Calculated properties

Q: What does r2SCAN meta-GGA give for ErAl3 [R-3m]?
A: The ρλ along the worst axis is 22.3 ×10⁻¹⁶ Ω m².

Q: What does r2SCAN meta-GGA give for Ti₃Ni₄Al₂ [P3̄m1]?
A: The ρλ along the worst axis is 18.8 ×10⁻¹⁶ Ω m².

Q: What does r²SCAN+rVV10 give for W3Te4 [R-3]?
A: The ρλ along the worst axis is 121 ×10⁻¹⁶ Ω m².

Task: estimate the r2SCAN meta-GGA result for HfRu₅Ga₄ [P4/mmm].
Answer: ρλ along the worst axis 17.8 ×10⁻¹⁶ Ω m² and transport spin polarization 1 %

Q: What does r2SCAN meta-GGA give for LaAgGa [Imm2]?
A: The ρλ along the worst axis is 38.1 ×10⁻¹⁶ Ω m².

Q: What does r2SCAN meta-GGA give for Ba6NiPd2Au [R3]?
A: The ρλ along the worst axis is 44.2 ×10⁻¹⁶ Ω m².

Task: estimate the r2SCAN meta-GGA result for GdFeC₂ [Amm2].
Answer: ρλ along the worst axis 271 ×10⁻¹⁶ Ω m²

Task: estimate the r2SCAN meta-GGA result for Sc2TaGe2 [P4/mbm].
Answer: ρλ along the worst axis 134 ×10⁻¹⁶ Ω m²

Q: What does r2SCAN meta-GGA give for ZrNiP [P-6m2]?
A: The ρλ along the worst axis is 12.0 ×10⁻¹⁶ Ω m².

Q: What does r2SCAN meta-GGA give for Mg₁₂Pd₅Ga₂ [C2/m]?
A: The ρλ along the worst axis is 21.7 ×10⁻¹⁶ Ω m².

Task: estimate the r2SCAN meta-GGA result for Ca₃Pt₉GeB₂ [P3̄m1].
Answer: ρλ along the worst axis 24.2 ×10⁻¹⁶ Ω m²

Task: estimate the r²SCAN+rVV10 result for Y₃SbS [Cmcm].
Answer: ρλ along the worst axis 46.2 ×10⁻¹⁶ Ω m² and transport spin polarization 26 %

Task: estimate the r2SCAN meta-GGA result for V₅NiPt₄ [P4/mmm].
Answer: ρλ along the worst axis 14.2 ×10⁻¹⁶ Ω m² and transport spin polarization 5 %

Q: What does r2SCAN meta-GGA give for MgAu3Zn2 [P4/mmm]?
A: The ρλ along the worst axis is 12.5 ×10⁻¹⁶ Ω m².

Q: What does r2SCAN meta-GGA give for CuSi [Pnma]?
A: The ρλ along the worst axis is 62.5 ×10⁻¹⁶ Ω m².

Q: What does r2SCAN meta-GGA give for La₄IrSn₂ [C2/m]?
A: The ρλ along the worst axis is 30.7 ×10⁻¹⁶ Ω m².

Q: What does r2SCAN meta-GGA give for CaPd2Al3 [P6/mmm]?
A: The ρλ along the worst axis is 22.2 ×10⁻¹⁶ Ω m².

Task: estimate the r2SCAN meta-GGA result for YIrSb [Pnma].
Answer: ρλ along the worst axis 31.1 ×10⁻¹⁶ Ω m²

Task: estimate the r2SCAN meta-GGA result for Sc3Pd2Al [P4/mmm].
Answer: ρλ along the worst axis 16.9 ×10⁻¹⁶ Ω m²

Task: estimate the r2SCAN meta-GGA result for La7CoPt4 [Cm].
Answer: ρλ along the worst axis 34.2 ×10⁻¹⁶ Ω m²

Task: estimate the r2SCAN meta-GGA result for Ba₃Rh₇P₂ [R3̄m].
Answer: ρλ along the worst axis 21.7 ×10⁻¹⁶ Ω m²

Q: What does r2SCAN meta-GGA give for Sc3Ir2Zn [P4/mmm]?
A: The ρλ along the worst axis is 25.2 ×10⁻¹⁶ Ω m².

Task: estimate the r2SCAN meta-GGA result for TiTaN [P3m1].
Answer: ρλ along the worst axis 24.1 ×10⁻¹⁶ Ω m²

Q: What does r2SCAN meta-GGA give for Sr2Ni15Zn2 [R-3m]?
A: The ρλ along the worst axis is 16.5 ×10⁻¹⁶ Ω m² and the transport spin polarization is 60 %.